Simulation summary

At the r²SCAN+rVV10 level, the etch step (*O)3SiF + CF2(g) → (*O)2SiF-CF2-*O (CF2 inserting into the Si-O back bond) on OH-terminated amorphous SiO2 (4.1 OH nm⁻²) (site Si initially bonded to F (1.58 Å), O (1.60 Å), O (1.61 Å) and O (1.63 Å), breaking the 1.60 Å bond, 1.45 nm² cell) (remark: one patch of a glass that a learned potential made; one site of one small amorphous model; the reference surface relaxed to a lower form; the surface is metastable, as it has a lower form; charges from the smooth valence density) shows a total Bader charge of the atoms that came from the gas (at the transition state) of -0.09 e and a total Bader charge of the atoms that came from the gas (with the products adsorbed) of -0.13 e.